Simulation summary

When Ba3GeN3H in R3m is calculated with HSE06, the magnetic moment per atom is 0.00 μB/atom.

When AlTeBr3Cl4 in R3m is calculated with r2SCAN+D4, the E_form is -1.08 eV per atom.

We ran r2SCAN+rVV10 on KSb4O6Br in P6/mmm and found that its magnetic moment per atom is 0.00 μB/atom.

When Zr(SCN)2S in P-1 is calculated with r2SCAN, of the electrons alone, at long wavelengths, the index of refraction is 2.157 and the n_max − n_min is 0.473.